Task: estimate the r2SCAN result for a Zn atom (bonded to 4 O; 3.83 Å from the defect) at an O vacancy holding one H (charge +1; as H on metal; the missing O was bonded to 2 In and 2 Ga; nearest metals Ga at 1.8 Å, In at 2.1 Å, Ga at 2.3 Å, In at 2.5 Å and In at 3.6 Å) in amorphous InGaZnO4 generated with a cooling rate of 270 K/ps (remark: not checked against measurements; a learned potential made the glass; without the cell's charged background, about 0.2 eV higher per unit of positive charge; with the core hole its sign may differ).
Answer: initial-state Zn 1s binding-energy shift (relative to its element's mean in the defect-free film) 0.25 eV and initial-state Zn 1s binding-energy shift (relative to the same atom without the defect) 0.09 eV